First-principles data

Calculations on In$_{2}$Se$_{3}$ (indium(III) selenide) in Cc with r2SCAN+rVV10 yield an enthalpy of formation of -0.67 eV atom⁻¹. In the lab, In2Se3 (hexagonal) shows a formation enthalpy of -343 kJ/mol. With r2SCAN, we obtain for β-Mg2P2O7 in C2/m an enthalpy of formation of -2.77 eV atom⁻¹.